Pt-Ag-Au compound Pt2AgAu (P2/m), -1% biaxial strain in the (001) plane
functional: EAM (force field)
strain-induced change in total energy: 2.677 meV/atom
mean in-plane stress (negative in compression): -2.808 GPa

Sn4SiGe3 (Pmm2), +2.25% shear strain between [001] and [100]
functional: GFN1-xTB (tight binding)
strain-induced change in total energy: 0.436 meV/atom
shear component of the stress tensor: 0.393 GPa

La-Mg-Ga compound La4Mg3Ga (R-3m), +1.5% uniaxial strain along [1-100]
functional: MACE-MPA-0 (machine-learned potential)
strain-induced change in total energy: 1.062 meV/atom
stress along the uniaxial loading direction (positive for tension): 0.750 GPa

tetragonal barium peroxide, -3% uniaxial strain along [100], other dimensions held
functional: r²SCAN
strain-induced change in total energy: 7.477 meV/atom
stress along the uniaxial loading direction (positive for tension): -4.470 GPa